Simulation summary

triclinic ZnLiBO3 (#2) by r²SCAN -> a-axis length 5.060 Å, b-axis length 6.004 Å, cell parameter along the c axis 7.991 Å
trigonal barium iodide (#157), S_I (4-fold site), 1 out of 18 by r²SCAN -> a-axis length 9.184 Å, cell parameter along the c axis 5.198 Å, average of the 4 shortest interatomic distances from the doping site 3.198 Å, ΔV_atom/V_atom -1.821 %
hexagonal ScFrSe2 (#194), Bi_Se, 1 out of 16 by r²SCAN -> a-axis length 4.071 Å, cell parameter along the c axis 17.06 Å, average of the 3 shortest interatomic distances from the doping site 3.018 Å, ΔV_atom/V_atom 1.774 %
tetragonal BiGaIn6 (#123), Hg_In (next to 4 Ga and 8 In), 1 out of 24 by r²SCAN -> a-axis length 4.912 Å, cell parameter along the c axis 8.690 Å, average of the 12 shortest interatomic distances from the doping site 3.263 Å, ΔV_atom/V_atom -0.269 %
orthorhombic silver antimony sulfide (#62) by HSE -> a-axis length 6.312 Å, b-axis length 3.887 Å, cell parameter along the c axis 15.70 Å, calculated density 5.067 g cm⁻³, average nearest-neighbour interatomic distance 2.488 Å, separation of the closest pair of atoms 2.420 Å; vs measured: AgSbS2 (miargyrite, C2/c): density = 5.25 g/cm³ (specific gravity of mineral)
monoclinic aluminium vanadate (#12), Ge_V, 1 out of 6 by r²SCAN -> a-axis length 11.69 Å, b-axis length 3.612 Å, cell parameter along the c axis 6.319 Å, average of the 4 shortest interatomic distances from the doping site 1.839 Å, ΔV_atom/V_atom -0.058 %
orthorhombic Hg3BeTe4 (#38), Au_Hg (site 2 of 2), 1 out of 12 by r²SCAN -> a-axis length 4.438 Å, b-axis length 8.955 Å, cell parameter along the c axis 12.72 Å, average of the 4 shortest interatomic distances from the doping site 2.692 Å, ΔV_atom/V_atom -1.139 %
orthorhombic yttrium scandate (#62), Sb_Sc, 1 out of 8 by HSE -> a-axis length 5.726 Å, b-axis length 8.017 Å, cell parameter along the c axis 5.437 Å, average of the 6 shortest interatomic distances from the doping site 2.241 Å, ΔV_atom/V_atom 2.326 %
ZrHfS2Te2, 2D form by r²SCAN -> a-axis length 3.852 Å, b-axis length 6.630 Å, thickness between the outermost atoms 3.643 Å
rhombohedral Ga3Pt3Mg (#148) by r²SCAN -> a-axis length 6.768 Å, cell parameter along the c axis 17.24 Å, calculated density 11.93 g cm⁻³, average nearest-neighbour interatomic distance 2.545 Å, separation of the closest pair of atoms 2.512 Å
hexagonal vanadium disilicide by r²SCAN -> a-axis length 4.534 Å, cell parameter along the c axis 6.322 Å, calculated density 4.741 g cm⁻³, average nearest-neighbour interatomic distance 2.472 Å, average distance from Si to its 10 nearest neighbors 2.561 Å; vs measured: a = 4.58, c = 6.37 Å (C40), density = 4.6 g/cm³ (300 K)
tetragonal magnesium boron nitride (#123), Na_Mg (5-fold site), 1 out of 24 by r²SCAN -> a-axis length 3.089 Å, cell parameter along the c axis 7.850 Å, average of the 5 shortest interatomic distances from the doping site 2.363 Å, ΔV_atom/V_atom 0.338 %